diamond cubic Si (Fd-3m), Sb on Si's site next to interstitial N, charge +1, spin 1/2, about Cs symmetry, nucleus: Si with 3 Si at 2.34 to 2.36 Å and 1 Sb at 2.66 Å, 5.89 Å from the atom with the most spin; PBEsol on HSE06 geometries (remark: sensitive to the k-mesh; the isotropic part lacks core polarization); Fermi-contact hyperfine coupling a for silicon-29 -62.8 MHz; anisotropic HF interaction constant b for ²⁹Si (defined by A∥ = a + 2b) -10.6 MHz
4H-silicon carbide (P6_3mc, #186), F_C-V_Si pair, 4H polytype, charge +1, spin 1, on the hexagonal site of Si and the quasi-cubic site of C, about Cs symmetry, nucleus: Si with 4 C at 1.83 to 1.90 Å, 1.83 Å from the atom with the most spin, mean of 2 alike, the higher in isotropic coupling's size of 2 such; DD-PBE0 on HSE06 geometries (remark: the isotropic part lacks core polarization); Fermi-contact hyperfine coupling a for silicon-29 10.1 MHz; anisotropic HF interaction constant b for ²⁹Si (defined by A∥ = a + 2b) -0.47 MHz